DFT results

Formula, Space group, Method, "Calculated minimum direct gap minus fundamental gap from G0W0, excluding exciton binding [eV]"
Ba4CaS5, R-3m, G0W0@r²SCAN, 0.29
YIn3Cl6 (yttrium indium chloride), No. 14, G0W0@r²SCAN, 0.20
RbCaAs (rubidium calcium arsenide), No. 129, G0W0@r²SCAN, 0.16
3.65 Å phase (H6MgO6Si), No. 4, G0W0@r²SCAN, 0.11
Na2BaSe2 (sodium barium selenide), No. 164, G0W0@r²SCAN, 0.00
chalcopyrite silver thioaluminate, -, G0W0@r²SCAN, 0.00
Al2GeO4(OH)2, C2/c, G0W0@r²SCAN, 0.00
vacancy-ordered double perovskite caesium zirconium chloride, -, G0W0@r²SCAN, 0.02
CsGaSe2-mC16, No. 15, G0W0@r²SCAN, 0.03
ilmenite-type magnesium metagermanate, No. 148, G0W0@r²SCAN, 0.13
As3ClO12Pb5, No. 176, G0W0@r²SCAN, 0.27
Rb3MgH5 (rubidium magnesium hydride), No. 140, G0W0@r²SCAN, 0.03
Ruddlesden-Popper Sr2TiO4, I4/mmm, G0W0@r²SCAN, 0.29
Ag2PdCl5 (silver palladium chloride), No. 2, G0W0@r²SCAN, 0.04
BPO4, C2221, G0W0@r²SCAN, 0.00
orthorhombic sodium azanide, -, G0W0@r²SCAN, 0.00
Rb2MoO4, C2/m, G0W0@r²SCAN, 0.16